crystal  symmetry  functional  remark  bulk modulus [GPa]
Cu₃Ga₂LaO₆  C2/m, no. 12  DFT (PBEsol)  doubtful: it relaxed to a cell whose proportions differ from the given one's by over 8%  137
V₃NbTa₂  R3̄m, no. 166  DFT (PBEsol)  -  206
Al₂MgB₂O₇  R32, no. 155  PET-MAD-S 1.6 (machine-learned potential)  -  118
SnAl₃Sr₂  R3̄m, no. 166  DFT (PBEsol)  -  50
Al₃Mo₃NbTa₂Ti₃  Cmm2, no. 35  DFT (PBEsol)  -  168
Ga₅P₄Sb  Imm2, no. 44  DFT (PBEsol)  -  76
InPdHf₂  P4/mmm, no. 123  HISS  -  124
K₃Rb₃Te₂F₂  Fmmm, no. 69  DFT (PBEsol)  -  21
RbRhSe2  R3m  DFT (PBEsol)  -  58
Fr₃TeSe  P6̄, no. 174  DFT (PBEsol)  -  13
CuAg  P4/nmm, no. 129  DFT (r2SCAN)  -  124
Hg₃Zn₃Se₂S₄  Cm, no. 8  HISS  -  68
Ti₄N₄At₃Br  Fmm2, no. 42  rVV10  -  47
Sr2LaSbO6  C2/m  DFT (PBEsol)  -  129
CuIr₃Y₂  R3̄m, no. 166  DFT (PBEsol)  -  188
In₂SeS  P2/m, no. 10  SevenNet-0+D3(BJ) (machine-learned potential)  -  35